DFT results

crystal, system, theory, remark, quadrupole coupling C_Q of ⁷¹Ga [MHz]
amorphous InGaZnO₄ quenched at 3 K/ps, "Ga atom (bonded to 4 O; 2.73 Å from the defect) at interstitial H (charge +1; as a hydroxyl; nearest metals In at 2.5 Å, In at 2.7 Å, In at 2.7 Å, Zn at 2.7 Å and Ga at 2.7 Å)", LAK on r2SCAN geometries, such values missed their lab check; a learned potential made the glass, 13.6